Calculated properties

Task: estimate the DFT-PBEsol result for molybdenum substituted for ruthenium at the coincidence interface of RuAl(110) and oxygen-terminated alpha-quartz SiO2(0001) (1.26 nm² of interface per solute atom, surface cell ratio 10:6, relative rotation 0°, residual SiO2 strain 1.1% / -1%) (remark: not checked against measurements; an idealized interface, with no sites tried inside the SiO2; the partner has distorted; the interface was relaxed in a higher electronic state).
Answer: segregation energy at the most stable site, relative to a substitutional site in bulk RuAl (negative = favorable segregation) -2.14 eV

Q: What does DFT-r2SCAN give for W occupying a Ru site at the coincidence-site-lattice Σ9 (221)[1-10] symmetric tilt boundary in CsCl-type RuAl (Ru-site substitution at the loosest site, GB area per solute 0.80 nm²) (remark: not checked against measurements)?
A: The segregation energy relative to a substitutional site in bulk RuAl (negative = favorable segregation) is 0.44 eV.